[r2SCAN on HSE06 geometries] 3C-SiC [F-43m], interstitial Si, 3C polytype, charge +3, spin 1/2, about C3v symmetry, nucleus: C with 4 Si at 1.82 to 1.90 Å, 3.65 Å from the atom with the most spin, mean of 3 alike (remark: the cell is far too small for this state): net spin on the atom (in its Voronoi cell) = 0.006 electrons
[PBEsol on HSE06 geometries] α-quartz SiO2, iridium dopant on a silicon site (IrSi), charge -1, spin 1, about C2 symmetry, nucleus: Ir with 4 O at 1.94 to 1.95 Å, part of the defect and with the most spin: net spin on the atom (in its Voronoi cell) = 1.314 electrons
[PBEsol on HSE06 geometries] corundum (Al2O3), chlorine dopant on an oxygen site neighboring a zirconium dopant on an aluminum site (ClO–ZrAl), charge +1, spin 1/2, about C1 symmetry, nucleus: Al with 5 O at 1.77 to 2.03 Å and 1 Cl at 2.13 Å, 4.09 Å from the atom with the most spin: net spin on the atom (in its Voronoi cell) = 0.014 electrons
[DD-PBE0 on HSE06 geometries] β-Si3N4, hafnium dopant on a silicon site neighboring a silicon-on-nitrogen antisite (HfSi–SiN), charge -2, spin 1/2, on the N site with 3 Si at a mean 1.74 Å, about C1 symmetry, nucleus: Si with 3 N at 1.75 to 1.87 Å and 1 Si at 2.46 Å, 2.46 Å from the atom with the most spin: net spin on the atom (in its Voronoi cell) = 0.008 electrons
[DD-PBE0 on HSE06 geometries] ordered Hf0.5Zr0.5O2 [Pc], yttrium dopant on a zirconium site neighboring a missing oxygen atom (YZr–VO), polar orthorhombic phase, Hf and Zr in alternate (001) planes, charge +2, spin 1/2, on the O site with 1 Hf and 2 Zr at a mean 2.11 Å, about C1 symmetry, nucleus: Hf with 7 O at 2.07 to 2.24 Å, 2.11 Å from the atom with the most spin: net spin on the atom (in its Voronoi cell) = -0.006 electrons
[HSE] GaAs, chromium dopant on a gallium site (CrGa), charge 0, spin 3/2, about C3v symmetry, nucleus: Cr with 4 As at 2.46 to 2.47 Å, part of the defect and with the most spin: net spin on the atom (in its Voronoi cell) = 3.570 electrons, net s spin on the atom (in its PAW sphere) = 0.044 electrons, net p spin on the atom (in its PAW sphere) = 0.022 electrons, net d spin on the atom (in its PAW sphere) = 3.290 electrons
[r2SCAN on HSE06 geometries] GaP, magnesium dopant on a gallium site neighboring an oxygen dopant on a phosphorus site (MgGa–OP), charge -1, spin 1/2, about Cs symmetry, nucleus: Ga with 4 P at 2.35 to 2.36 Å, 3.87 Å from the atom with the most spin, mean of 2 alike: net spin on the atom (in its Voronoi cell) = 0.027 electrons
[HSE] HfSiO4 [I41/amd], Ti on Hf's site, charge -2, spin 1, about Cs symmetry, nucleus: Si with 4 O at 1.60 to 1.64 Å, 3.66 Å from the atom with the most spin, mean of 2 alike: net spin on the atom (in its Voronoi cell) = 0.004 electrons, net p spin on the atom (in its PAW sphere) = 0.001 electrons, net d spin on the atom (in its PAW sphere) = 0.001 electrons
[DD-PBE0 on HSE06 geometries] β-Ga2O3 [C2/m], Be on Ga's site next to In on Ga's site, charge +1, spin 1, on the Ga site with 4 O at a mean 1.84 Å and the Ga site with 6 O at a mean 2.00 Å, about C1 symmetry, nucleus: Ga with 4 O at 1.82 to 1.93 Å, 3.2 Å from the atom with the most spin: net spin on the atom (in its Voronoi cell) = -0.007 electrons
[HSE] rutile (TiO2), cobalt dopant on a titanium site (CoTi), charge -1, spin 2, about D2h symmetry, nucleus: Ti with 6 O at 1.94 to 1.99 Å, 3.55 Å from the atom with the most spin, mean of 4 alike (remark: the ground state is unsure): net spin on the atom (in its Voronoi cell) = 0.008 electrons, net p spin on the atom (in its PAW sphere) = 0.001 electrons, net d spin on the atom (in its PAW sphere) = 0.007 electrons
[HSE] Ge, antimony-vacancy complex (SbGe–VGe), at the measured lattice, charge 0, spin 1/2, about Cs symmetry, nucleus: Ge with 4 Ge at 2.45 to 2.47 Å, 4.09 Å from the atom with the most spin: net spin on the atom (in its Voronoi cell) = 0.038 electrons, net s spin on the atom (in its PAW sphere) = 0.005 electrons, net p spin on the atom (in its PAW sphere) = 0.018 electrons, net d spin on the atom (in its PAW sphere) = 0.001 electrons
[HSE] h-BN [P63/mmc], O on N's site next to O on N's site, at the measured lattice, charge -1, spin 1/2, about C1 symmetry, nucleus: B with 1 O at 1.41 Å, 1 N at 1.58 Å and 1 B at 1.63 Å, with the most spin: net spin on the atom (in its Voronoi cell) = 0.298 electrons, net s spin on the atom (in its PAW sphere) = 0.010 electrons, net p spin on the atom (in its PAW sphere) = 0.146 electrons
[r2SCAN on HSE06 geometries] baddeleyite-type HfO2, fluorine dopant on an oxygen site neighboring a niobium dopant on a hafnium site (FO–NbHf), charge +1, spin 1/2, on the O site with 3 Hf at a mean 2.08 Å, about C1 symmetry, nucleus: Hf with 7 O at 2.04 to 2.28 Å, 3.47 Å from the atom with the most spin: net spin on the atom (in its Voronoi cell) = 0.004 electrons
[HSE] Si, substitutional bismuth impurity neighboring a substitutional selenium impurity (BiSi–SeSi), charge 0, spin 1/2, about C3v symmetry, nucleus: Bi with 3 Si at 2.62 to 2.63 Å and 1 Se at 3.16 Å, part of the defect, 3.86 Å from the atom with the most spin (remark: probably depends on the cell's size): net spin on the atom (in its Voronoi cell) = 0.008 electrons, net s spin on the atom (in its PAW sphere) = 0.002 electrons, net p spin on the atom (in its PAW sphere) = -0.001 electrons, net d spin on the atom (in its PAW sphere) = 0.001 electrons
[PBEsol on HSE06 geometries] wurtzite GaN [P63mc], Li on Ga's site next to Si on Ga's site, charge 0, spin 1/2, about Cs symmetry, nucleus: Si with 4 N at 1.73 to 1.79 Å, part of the defect, 5.13 Å from the atom with the most spin: net spin on the atom (in its Voronoi cell) = 0.000 electrons
[PBEsol on HSE06 geometries] rutile SnO2 [P42/mnm], Ta on Sn's site next to Zn on Sn's site, charge 0, spin 1/2, about Cs symmetry, nucleus: Ta with 6 O at 1.86 to 2.09 Å, part of the defect, 4.92 Å from the atom with the most spin: net spin on the atom (in its Voronoi cell) = -0.001 electrons